Simulation summary

Q: What does r²SCAN give for ordered K1.5Li0.5ZnH4 (P-3m1)?
A: The effective mass of conduction electrons within the a–b plane is 0.64 m_e and the electron mass parallel to the c-axis is 0.48 m_e.

Q: What does r2SCAN+rVV10 give for AuF3 (P6122)?
A: The effective mass of conduction electrons within the a–b plane is 3.6 m_e and the electron mass parallel to the c-axis is 1.8 m_e.

Task: estimate the r2SCAN+U result for MoPrO4 (C2/c).
Answer: electron mass 15° off the ab-plane normal 0.77 m_e, me* along b 1.2 m_e and electron effective mass me* at 15° from a 1.9 m_e

Q: What does r2SCAN+rVV10 give for SnCs3PSe7 (P-1)?
A: The electron effective mass me* at 19° from a is 0.69 m_e, the me* (13° from [1−1−1]) is 0.99 m_e and the effective mass of electrons (20° from the normal to the a–c plane) is 3.4 m_e.